Formula  Symmetry  System  Functional  Calculated gap between filled and empty levels [eV]
NaSnSb  P63mc  Si_Sb defect, substitution level 1/8  DFT (PBEsol)  0.000
ZnGeN2  R3m  S_N defect (next to 3 Ge and 1 Zn), substitution level 1/14  mBJ  0.000